Simulation summary

We ran HSE06//r2SCAN+rVV10 on Si0.5Ge0.5(100)-(2×1), with one H on each dimer atom, after adsorbing 19.6 O per nm² (1.23 nm² cell) (remark: a rebuilt layer, which a real surface needn't reach; one random arrangement of the alloy; r2SCAN+rVV10 missed its lab check on level shifts) and found that its valence band edge of the top half of the slab, referenced to the vacuum level is -5.38 eV and its LUMO energy of the top half of the slab with respect to the vacuum level is -3.48 eV. We ran scalar-relativistic PBE0 on an isolated neutral Mn–Au atom pair (lowest electronic state found, spin-unrestricted) (remark: unlike r2SCAN's) and found that its number of spin-up minus spin-down electrons with the atoms 0.5 Å apart is 0.00 and its number of spin-up minus spin-down electrons with the atoms 1.3 Å apart is 2. We ran r2SCAN+rVV10 on the reaction O-H* + Hf(NMe2)4 → O-Hf(NMe2)3* + HNMe2 (Hf(NMe2)4 = tetrakis(dimethylamido)hafnium) at a full inhibitor layer of trimethoxy(phenyl)silane (bound by SiPh(OMe)3 + H* → SiC8H11O2* + CH4O; 2.1 per nm²), less one molecule per cell, on amorphous SiO2 with 4.1 OH per nm² (1.45 nm² cell) (remark: not checked against measurements; one patch of a glass that a learned potential made; the reference layer relaxed to a lower form; the slab has a lower form) and found that its energy change of reaction from isolated reactants to adsorbed products is -2.25 eV and its energy of the separated products relative to the separated reactants is -1.53 eV. We ran LAK on r2SCAN geometries on an In atom (neighbours O at 2.12, 2.12 and 2.13 Å; nearest metal In at 3.25 Å; 2.36 Å from the defect) with the most spin in its sphere at an O vacancy (charge +1; the missing O was bonded to 3 In and 1 Ga; nearest metals In at 2.3 Å, Ga at 2.3 Å, In at 2.4 Å, In at 2.5 Å and In at 3.6 Å) in amorphous InGaZnO4 of low density (4.75 g/cm³) (remark: not checked against measurements; a learned potential made the glass; the isotropic part lacks core polarization; this form is never the stable one in HSE06) and found that its A_iso(¹¹⁵In) is 2388 MHz, its smallest-magnitude principal value of the ¹¹⁵In hyperfine tensor is 2307 MHz, its intermediate-magnitude principal value of the ¹¹⁵In hyperfine tensor is 2309 MHz and its principal value of A(¹¹⁵In) with the largest magnitude is 2549 MHz. We ran transition-state theory on optB88-vdW//r2SCAN+rVV10 on MoCl5 adsorbed on a full inhibitor layer of isopropanol (bound by iPrOH → C3H7O* + ½ H2; 3.9 per nm²) on bare Mo(110) slab (1.54 nm² cell) (remark: not checked against measurements; the inhibitors move aside, over an unknown barrier; with estimated vibrations) and found that its Arrhenius activation energy for molecular desorption (400 °C) is 4.13 eV, its log10[k_des,mol (s⁻¹)] at 250 °C is -21.7, its log10[k_des,mol (s⁻¹)] at 400 °C is -12.8 and its log10[k_des,mol (s⁻¹)] at 550 °C is -7.2. When an N atom (bonded to 2 C and Zr, and to Si of the surface; one of 3 alike) of intact adsorbed Zr(NEtMe)4 on CoSi2(111) without adsorbates, its outer trilayer consisting of one Co plane between two Si planes (coverage 0.91 per nm²) is calculated with r2SCAN on r2SCAN+rVV10 geometries, the ground-state Bader charge of N is -1.48 e, the final-state Bader charge of N, including the core-hole charge is -1.32 e and the ΔN_Bader of the adsorbate (core-hole state minus ground state, overestimates charge transfer) is 0.55. When atomic Ru adsorbed on Ru(0001) precovered with 11.8 O per nm² (1.02 nm² cell) is calculated with rev-vdW-DF2, the d_min(Ru_ads-Ru_surf) is 2.43 Å. We ran harmonic transition-state theory on r2SCAN+rVV10//rev-vdW-DF2 on the reaction TiCpCl2* + Al(CH3)2Cl2* → Ti(CH3)CpCl2* + Al(CH3)Cl2* on Al-terminated Al3Ti(110) (remark: the same calculation in rev-vdW-DF2 missed its lab check on barriers; only an estimate, as no saddle converged; further bonds break past the saddle) and found that its log10 of the site-normalized backward rate constant in s⁻¹ at unit coverages, 300 °C is -2.3. When Ni(CH2CHCH2)(ads) on (Ni,Si)-terminated NiSi(111) (Si precoverage = 13.0 atoms/nm²) (1.16 nm² cell) is calculated with optB88-vdW//rev-vdW-DF2 (remark: the same calculation in rev-vdW-DF2 missed its lab check on clean surfaces), the energy of formation from Ni(s), CH4(g) and H2(g) is 1.80 eV and the shift in adsorption energy vs. the clean surface (positive if weaker) is 0.56 eV. When the gas-phase dissociation n-C5H12⁺ → nBu⁺ (rearranged) + CH3 (parent molecule: pentane) is calculated with ωB97M-V//ωB97X-D3(BJ) (remark: not checked against measurements), the energy change on dissociation at 0 K is 0.72 eV. We ran rev-vdW-DF2 on the reaction 2 Co(iPr-dad)2(g) + SiCl4(g) → Co2Si(s) + 4 CH3CN(g) + 2 C2H4(g) + 10 C2H2(g) + 4 H2(g) + 4 HCl(g) + 4 NH3(g) (iPr-dad: 1,4-diisopropyl-1,4-diazabutadiene) (remark: this method missed its lab check, putting depositions too far uphill) and found that its reaction energy without zero-point or thermal corrections is 32.94 eV, its ΔrG at 200 °C, pi = 1 bar for every gas is 11.29 eV, its ΔrG at 300 °C, pi = 1 bar for every gas is 7.38 eV and its ΔrG at 400 °C, pi = 1 bar for every gas is 3.47 eV. We ran B3LYP-D4/C-PCM with no outer waters on [Ba(C2H3O2)(H2O)7]+ in water (distorted dodecahedral, singlet, ligand bound by 1 carboxyl O; ligand, in any protonation state: acetate) and found that its length of the bond between Ba and the carboxyl O of the ligand is 2.761 Å, its shortest Ba–O(water) distance is 2.796 Å and its maximum Ba–O(water) bond length is 2.933 Å. When ZrO2:Ca (Pca2₁, 3.12% cation-site substitution, 1.56% of O sites vacant for charge balance) ((001) film at 0% biaxial strain, one quasi-random Zr31CaO63 cell, uniform polarization reversal with oxygen crossing the cation planes, through Pbcm) is calculated with r2SCAN (remark: the same calculation in r2SCAN+rVV10 missed its lab check; real films switch at far lower fields), the intrinsic coercive field from the maximum slope of the switching path, forward is 15.7 MV/cm and the intrinsic coercive field from the maximum slope of the switching path, backward is 15.6 MV/cm. We ran PBEsol ΔSCF on HSE06 geometries on an O atom (bonded to 2 Si at 1.61 to 1.69 Å with an angle of 134°; 3.5 Å from the defect's centre; 0.9 Å into the amorphous SiO2 from the Si/SiO2 interface at the channel's lower face) at a Si dangling bond (backed by three Si) (charge -1; 0.4 Å into the Si from the Si/SiO2 interface at the channel's lower face) in a stack of La-doped HfO2/SiO2/Si(001) (remark: atoms' shifts narrowly missed their lab check; one small model of the interface) and found that its shift in the oxygen 1s binding energy from its average in the interior of the amorphous SiO2 on the channel's upper face in the structure without the defect is -1.24 eV, its initial-state part of the O 1s shift (relative to the mean line inside the amorphous SiO2 on the channel's upper face without the defect) is -0.45 eV and its final-state (screening) part of the O 1s shift (relative to the mean line inside the amorphous SiO2 on the channel's upper face without the defect) is -0.79 eV. When an O atom (bonded to 3 In and 1 Zn at 2.04 to 2.23 Å) in amorphous indium-zinc oxide (1:1 In:Zn) (defect-free, quenched sample 3) is calculated with LAK on r2SCAN geometries (remark: such values missed their lab check; a learned potential made the glass), the oxygen-17 quadrupolar coupling C_Q is 2.08 MHz. When the reaction N-H* + Hf(OiPr)4 → N-Hf(OiPr)3* + iPrOH (Hf(OiPr)4 = tetraisopropoxohafnium) at a full inhibitor layer of acetic acid (bound by AcOH + NH2* → C2H3O2* + NH3; 4.3 per nm²) on amorphous Si3N4 film surface with NH2 and NH site densities of 4.3 and 4.3 nm⁻², respectively (1.16 nm² cell, gas at 10 Pa) is calculated with transition-state theory on r2SCAN+rVV10 (remark: not checked against measurements; its edge-sharing tetrahedra may be unusually reactive; one patch of a glass that a learned potential made; the slab has a lower form; with estimated vibrations), the log10 kr (reverse reaction, kr in s⁻¹) at 250 °C is 8.7 and the log10 of the reactive sticking probability at 250 °C is -15.5. We ran transition-state theory with Eckart tunneling on r2SCAN-D4//ωB97X-D3(BJ) on the gas-phase reaction HCl + Si(OCH3)(OSiH3)3 → CH3OH + SiCl(OSiH3)3 (second reactant: a molecular model of a methoxy group; surface modeled: silica) (remark: not checked against measurements) and found that its log10(k∞/cm³ molecule⁻¹ s⁻¹) at 100 °C is -25.2, its log10(k∞/cm³ molecule⁻¹ s⁻¹) at 200 °C is -23.0, its log10(k∞/cm³ molecule⁻¹ s⁻¹) at 300 °C is -21.5 and its log10(k∞/cm³ molecule⁻¹ s⁻¹) at 400 °C is -20.4. We ran PW6B95-D3(BJ)//ωB97X-D3(BJ) on gas-phase abstraction from WOF4 by CH3 to form WOF3 and CH3F (remark: the same calculation in ωB97M-V missed its lab check on activation energies; strong spin-orbit coupling is left out) and found that its enthalpy of activation at 298 K (doublet pathway, from separated reactants) is 71.7 kJ mol⁻¹. We ran LAK on stage-1 LiC6 (remark: not checked against measurements) and found that its a-axis ρ₀λ figure of merit in the constant-mean-free-path approximation is 9.41 ×10⁻¹⁶ Ω m², its (ρ₀λ)_c, constant mean free path is 41.0 ×10⁻¹⁶ Ω m² and its orientation-averaged ρ₀λ figure of merit in the constant-mean-free-path approximation is 12.7 ×10⁻¹⁶ Ω m². We ran scalar-relativistic r2SCAN on an isolated pair of neutral Mo and Cd atoms (lowest electronic state found, head-on collision, by centre-of-mass energy) (remark: not checked against measurements) and found that its closest-approach distance at 1 eV is 2.286 Å, its closest-approach distance at 3 eV is 2.082 Å, its closest-approach distance at 10 eV is 1.796 Å, its closest-approach distance at 30 eV is 1.502 Å, its closest-approach distance at 100 eV is 1.186 Å and its closest-approach distance at 300 eV is 0.931 Å. When the initial uptake of W(CO)6 with no inhibitor on bare W(110) vs. amorphous Si3N4, NH2 and NH densities 4.3 and 4.3 nm⁻² (precursor at 10 Pa) is calculated with transition-state theory on rev-vdW-DF2//r2SCAN+rVV10 (no better than guessing on published processes) (remark: this method missed its lab check on sticking probabilities; first steps on ideal surfaces, not a film's selectivity; one patch of a glass that a learned potential made; the slab has a lower form; this approach missed its lab check on selectivity; uptake on W(110) may be too high), the decadic logarithm of the uptake rate ratio r(W(110))/r(Si3N4) at 150 °C is 14.3, the decadic logarithm of the uptake rate ratio r(W(110))/r(Si3N4) at 250 °C is 12.6 and the decadic logarithm of the uptake rate ratio r(W(110))/r(Si3N4) at 350 °C is 11.8. We ran HSE06 on r2SCAN geometries on interstitial Y in amorphous Si3N4 (charge +3, Fermi level at mid-gap, mean over cells' lowest sites) (remark: not checked against measurements; a learned potential made the glass; the guest binds to a flaw of the glass in some cells; the glass settled further in some cells) and found that its solution energy referenced to the isolated Y atom is -4.46 eV. When the gas-phase dissociation SiClI⁻ → SiCl⁻ + I is calculated with ωB97M-V//ωB97X-D3(BJ) (remark: not checked against measurements), the energy change on dissociation at 0 K is 3.23 eV. When the decomposition of Si2H6* into SiH3SiH2* and H* over the Mo/Si-terminated (110) facet of MoSi2 in its tetragonal phase is calculated with rev-vdW-DF2 (remark: this method missed its lab check; an adsorbate has partly split; it probably has a faster way to split), the activation energy from the adsorbed reactant is 0.83 eV. We ran transition-state theory on r2SCAN+rVV10 on dichlorobis(cyclopentadienyl)hafnium adsorbed on bare Pt(111) slab (1.07 nm² cell) (remark: a lower, reacted state exists; its electronic state is in doubt) and found that its Arrhenius activation energy for molecular desorption (250 °C) is 1.57 eV, its log10 of the attempt frequency for molecular desorption in s⁻¹ at 250 °C is 18.1, its log10[k_des,mol (s⁻¹)] at 150 °C is -0.7, its log10[k_des,mol (s⁻¹)] at 250 °C is 2.9, its log10[k_des,mol (s⁻¹)] at 350 °C is 5.3 and its log10[k_des,mol (s⁻¹)] at 450 °C is 7.1. We ran LDA on (Ca, Hf)-codoped w-GaN with Ca on 8.33% and Hf on 8.33% of cation sites ((0001) film at -2% biaxial strain, one quasi-random Ga40Ca4Hf4N48 cell) (remark: not checked against measurements) and found that its longitudinal wave velocity along the c axis at constant electric displacement is 7.28 km s⁻¹. When the reaction AcOH → C2H4O2* (in which the surface's Si-Si bond parts; AcOH = acetic acid) on Si(100)-(2×1), with one H on each dimer atom (1.18 nm² cell, gas at 10 Pa) is calculated with transition-state theory on HSE06-D3(BJ)//r2SCAN+rVV10 (remark: r2SCAN+rVV10 missed its lab check on sticking probabilities; with estimated vibrations), the log k (base 10, k in s⁻¹) for the surface reaction from the adsorbed state at 250 °C is -3.0. When the gas-phase reaction HF + Si(CH3)(OSiH3)3 → CH4 + SiF(OSiH3)3 (second reactant: a molecular model of a methyl; surface modeled: a low-k organosilicate) is calculated with CCSD(T)//ωB97X-D3(BJ) (remark: not checked against measurements), the activation enthalpy at 298 K relative to the separated reactants on the singlet surface is 150.2 kJ mol⁻¹. When the reaction Si-CH3 + H2 → Si-H + CH4 of one molecule with one Si-CH3 bond in hydrogenated amorphous silicon carbide (SiC:H) with 42% H (modelled as Si40C44H60) (at the bond with the lowest transition state found) is calculated with rev-vdW-DF2 on r2SCAN+rVV10 geometries (remark: barely checked against measurements; the glass is a bond-switching model; probably about 0.2 eV too low, to judge by coupled cluster on molecules), the energy barrier relative to the most stable pre-reaction complex at the bond is 2.00 eV. We ran r2SCAN-D4//ωB97X-D3(BJ) on the gas-phase dissociation HfCl(NMe2)2 → Hf(NMe2)2 + Cl (remark: not checked against measurements) and found that its bond dissociation energy D_0 is 5.60 eV. We ran HSE06 on r2SCAN geometries (VASP) on Se on N's site at the intrinsic stacking fault on (111) in AlN in F-43m (charge +1, relative to its site in the bulk on the polar fault's lower-energy side) (remark: not checked against measurements; uncertain by about 0.02 eV from the potential step across the fault) and found that its site energy at 0.3 Å from the fault center toward the anion face (hexagonal stacking) is 0.550 eV, its E_seg (hexagonal stacking, 2.2 Å from the fault midplane toward the cation face) is 0.142 eV and its site energy ΔE in a cubic stacking environment, 4.7 Å from the centre of the planar defect towards the cation-terminated face is -0.130 eV. We ran HSE06 (relaxed in HSE06) + transition-state theory with r2SCAN prefactors on oxygen vacancy in amorphous mixed Ga–Zn oxide, metal ratio Ga:Zn = 5:1 (174-atom sample no. 2) (remark: a learned potential made the glass; not checked against measurements) and found that its log10 of the defect diffusion coefficient in cm²/s at 100 °C, with the Fermi level at the CBM and trapping at charge 0 is -31.3, its log10 of the defect diffusion coefficient in cm²/s at 200 °C, with the Fermi level at the CBM and trapping at charge 0 is -24.7, its log10 of the defect diffusion coefficient in cm²/s at 300 °C, with the Fermi level at the CBM and trapping at charge 0 is -20.4 and its log10 of the defect diffusion coefficient in cm²/s at 400 °C, with the Fermi level at the CBM and trapping at charge 0 is -17.4.